Q: What does PET-MAD-S 1.6 (machine-learned potential) give for SnIr₆Hf in Amm2?
A: The polycrystalline shear wave velocity is 2.722 km/s and the elastic-constant Debye temperature TD is 362.2 K.

Q: What does PET-OMat-S (machine-learned potential) give for Ni₉Mn₂Hf in I4/mmm (I4/mmm-ordered, unlike-pair fraction 67%)?
A: The polycrystalline shear wave velocity is 2.997 km/s and the elastic-constant Debye temperature TD is 437.1 K.

Q: What does GGA-PBEsol give for Cu₂Ni₃Ag in P3̄m1?
A: The polycrystalline shear wave velocity is 2.662 km/s and the elastic-constant Debye temperature TD is 391.7 K.

Task: estimate the GGA-PBEsol result for MnCu₂Pt₂ in R3̄m (using the Pt₂Cu₂Al cell parameters).
Answer: polycrystalline shear wave velocity 2.272 km/s and elastic-constant Debye temperature TD 317.3 K

Task: estimate the GGA-PBEsol result for Cu₇Co₂ in P3̄1m.
Answer: polycrystalline shear wave velocity 2.747 km/s and elastic-constant Debye temperature TD 411.1 K

Task: estimate the SevenNet-0 (machine-learned potential) result for Ni₃CoPd₂Ir₂Si₄ in Pmm2.
Answer: polycrystalline shear wave velocity 1.815 km/s and elastic-constant Debye temperature TD 264.1 K

Task: estimate the PET-OMat-S (machine-learned potential) result for CuZnGaSe3 in Cc.
Answer: polycrystalline shear wave velocity 2.275 km/s and elastic-constant Debye temperature TD 266.0 K

Task: estimate the r²SCAN result for In2BiSe in Imma.
Answer: polycrystalline shear wave velocity 1.576 km/s and elastic-constant Debye temperature TD 173.5 K

Q: What does GGA-PBEsol give for ZnMnSrAs in P4/nmm?
A: The polycrystalline shear wave velocity is 1.878 km/s and the elastic-constant Debye temperature TD is 228.7 K.

Task: estimate the SevenNet-0 (machine-learned potential) result for AlGa₂B₂As₅ in R3m (R3m-ordered, unlike-pair fraction 30%).
Answer: polycrystalline shear wave velocity 2.575 km/s and elastic-constant Debye temperature TD 320.0 K

Task: estimate the PET-OMAD-S (machine-learned potential) result for HgSr₂Ge in Pm3̄m.
Answer: polycrystalline shear wave velocity 1.810 km/s and elastic-constant Debye temperature TD 195.4 K

Task: estimate the r²SCAN result for Ir₈Mn in I4/mmm.
Answer: polycrystalline shear wave velocity 3.179 km/s and elastic-constant Debye temperature TD 434.5 K